Calculated properties

Crystal  Space group  System  Method  Remark  Result
Ge7HfSe7Y13  No. 146  -  HSE06  -  calculated density 5.79 g/cc; energy relative to competing phases 39 meV/atom
Ag4AsHg4O16V3  No. 36  -  r2SCAN  -  bulk modulus B_0 46 GPa
O6Si2Ti  No. 5  -  r2SCAN  -  E_form -3.07 eV atom⁻¹
Zn2Ta2NF11  Cmme  -  HSE06  -  calculated energy gap 5.09 eV
LiCu3HfS4 (lithium copper hafnium sulfide)  No. 215  -  r2SCAN  -  mean atomic volume 19.3 Å³/atom
INiSiSm2  No. 187  -  r2SCAN  4f moments left out; the magnetic order is undecided  maximum magnetic moment on an individual atom 0.13 μB; spontaneous magnetization 0.08 T; magnitude of the spin polarization at the Fermi level 44 %
Zr3Sn2N2 (zirconium tin nitride)  No. 166  (0001) slab  learned potential, on a structure that it relaxed and DFT didn't  -  hydrogen adsorption energy predicted by a machine-learning interatomic potential on a structure optimised by the potential rather than by DFT 0.08 eV; MLIP adsorption energy of OH at the MLIP-relaxed geometry, without DFT relaxation 0.17 eV; machine-learning force field (MLFF) ΔE_ads(H) − ΔE_ads(OH) after MLFF relaxation with no DFT refinement -0.08 eV
Ti-Mo compound TiMo  No. 221  -  r2SCAN  -  calculated density 7.62 g/cc; energy relative to competing phases 115 meV/atom; atomisation energy per atom 5.16 eV atom⁻¹; D(E_F) 1.81 per eV per atom
AgBiMnO6Te  No. 4  -  HSE06  -  net magnetization 0.00 μB per atom
Rb2KZr2I7 (rubidium potassium zirconium iodide)  No. 15  -  r²SCAN+rVV10  -  shear elastic modulus 9 GPa; Young's modulus 23 GPa
Zr-Ga compound ZrGa3  No. 221  (111) slab  r2SCAN  -  electron work function 4.25 eV
Ni15VSi8O32  Cm  -  r²SCAN+U  -  shear elastic modulus 96 GPa; Young's modulus 252 GPa
In2P4SiZn  No. 82  -  r²SCAN+rVV10  -  calculated density 4.25 g/cc; energy relative to competing phases 16 meV/atom; atomisation energy per atom 3.61 eV atom⁻¹
Cs2Zr3Nb6Sn4C6  R-3  -  r2SCAN  -  shear elastic modulus 31 GPa; Young's modulus 75 GPa
OsSiTe  P21/c  -  r²SCAN+rVV10  -  calculated energy gap 0.00 eV
CuTiS2 (copper titanium sulfide)  No. 160  -  optB86b-vdW  -  net magnetization 0.00 μB per atom